Calculated properties

When a pair made of the F interstitial and a Ca-for-Hf substitution in monoclinic HfO2 [P2_1/c, No. 14] (spin state with total moment 1 μB for defect charge -2 and 0 μB for defect charge -3, metastable form of the defect at charge -2) is calculated with hybrid DFT (HSE06) (remark: one charge is never the lowest (negative U); from an extrapolated curve; such barriers missed their lab check, and real ones can be far lower), the Marcus barrier height for electron trapping at the defect with charge -2 is 0.80 eV. We ran hybrid DFT (HSE06) on (V_O + H) near the interface of GaN(1-100) with overlying SiO2 (0.7 Å into the a-SiO2 from interface 1) (remark: one site in one model; one charge is only metastable; the passivant doesn't stay bonded at the defect; its depth differs with its charge; this method missed its lab check) and found that its ε(+2/+1) − E_VBM, GaN is -0.02 eV.